- orthorhombic PtSi (Pnma), neutral H interstitial, 32-atom cell: DFT-PBE density of electronic states g(E) within roughly 0.4 eV on either side of the Fermi level 0.268 states/eV per atom
- Al5GaN6 (P31m, no. 157): DFT-PBEsol elastic stiffness constant C13 103.7 GPa, elastic stiffness constant C33 368.3 GPa, elastic stiffness constant C44 106.4 GPa, Poisson's ratio from the Hill-averaged bulk and shear moduli 0.255, calculated Vickers hardness (empirical relation) 17.74 GPa, polycrystalline longitudinal sound velocity 9.735 km s⁻¹
- diamond-cubic Ge(001) surface, 8.6 Å film, hydrogen-capped: RPBE theoretical Eg (direct) 1.121 eV
- Li2AuP (P-3m1), neutral Au-on-P antisite, under +1.2% of biaxial strain in the (0001) plane (on the ordered crystal's own axes), 72-atom cell, from the pure elements: PET-OMat-S (machine-learned potential) ΔEf 1.20 eV
- FeMnNi3PdPt2 (Amm2, no. 38): DFT-PBE E_f -0.20 eV/atom
- AlCu3 (P21/m, no. 11), Zn dopant on an Al site, 25% Zn: DFT-PBEsol density of electronic states g(E) within roughly 0.4 eV on either side of the Fermi level 0.276 states/eV per atom
- S3SiZn(010) surface (Cc, no. 9), 11.1 Å film: DFT-PBEsol electron affinity χ 4.30 eV
- vacancy-ordered double perovskite Cl6Rb2Sn: PET-OMat-S (machine-learned potential) E_f -1.68 eV/atom [experiment: formation enthalpy = -1529 kJ/mol (single crystal, 298 K)]
- Cl6Mg2Zn (C2/m, no. 12): DFT (LDA) theoretical band gap Eg 4.43 eV
- CuSe2Zn (R3m, no. 160): DFT-PBE V/N 22.2 Å³ per atom
- rock-salt GeTe(100) surface (Fm-3m, no. 225), 18.0 Å film: RPBE (remark: doubtful: it includes the strain energy of another functional's geometry) specific surface energy 0.02 J m⁻²
- Al2CoNi(110) surface (P4/mmm, no. 123), 5.9 Å film: PET-OMat-S (machine-learned potential) specific surface energy 1.77 J m⁻²
- ordered In0.5Ga0.5Se (P-3m1, no. 164), freestanding sheet, 2 layers: r²SCAN+rVV10 E_vac − E_VBM 5.74 eV
- Ca3MgO4 (Pm-3m, no. 221): DFT-PBEsol (remark: doubtful: the cell and its end members may not have kept one structure) ΔH_mix relative to CaO (Fm-3m) and MgO (Fm-3m) 98.14 meV/atom
- Ti2Ag (I4/mmm), (110) surface, 8.1 Å film: DFT (LDA) density of electronic states g(E) within roughly 0.2 eV on either side of the Fermi level 1.448 states/eV per atom
- β-N4Si3(0001) surface, 4.3 Å film: DFT (LDA) specific surface energy 3.27 J m⁻² [experiment: N4Si3 (phase not stated): mean surface energy = 1.8 J/m² (powder, clean, not oxidised)]
- ordered Zr0.5Ti0.5SSe (Pm, no. 6): PBE+D3(BJ) average interlayer spacing 5.782 angstrom
- ordered Ge0.9Sn0.1 (R3m, no. 160), neutral Ge vacancy (site 5 of 9), 30-atom cell: DFT-r2SCAN density of electronic states g(E) within roughly 0.4 eV on either side of the Fermi level 0.208 states/eV per atom
- karrooite (MgO5Ti2) (Cmcm, no. 63), (001) surface plane, 10.1 Å film: DFT-PBEsol (remark: doubtful: it includes the strain energy of another functional's geometry) specific surface energy 1.31 J m⁻²
- gamma-Ni(001) surface, 6.9 Å film: DFT-PBE density of electronic states g(E) within roughly 0.2 eV on either side of the Fermi level 1.757 states/eV per atom, spin polarisation near the Fermi level -81.58 %, maximum site-projected spin moment 0.742 Bohr magnetons
- BrFeMnP (Pmm2, no. 25), freestanding sheet, 4 layers: rVV10 density of electronic states g(E) within roughly 0.2 eV on either side of the Fermi level 0.672 states/eV per atom, spin polarisation near the Fermi level 41.28 %, maximum site-projected spin moment 2.443 Bohr magnetons
- stishovite (SiO2) (P42/mnm), (100) surface, 12.7 Å film: HSE06@PBE electron affinity χ 3.43 eV [experiment: SiO2 (amorphous): electron affinity = 0.9 eV (298 K)]
- GeSb2SeTe3 (R3m, no. 160): rev-vdW-DF2 length of lattice vector a 4.219 angstrom, unit cell dimension c 40.74 angstrom, crystallographic density Dx 6.171 g/cc, mean NN distance 2.954 angstrom, average interlayer spacing 13.58 angstrom
- CaFe2O12Si4 (C2, no. 5), F dopant on an O site (site 5 of 6), 1 in 24: r²SCAN+rVV10 (remark: not the ground state) M_tot per cell 19 Bohr magnetons, maximum site-projected spin moment 3.876 Bohr magnetons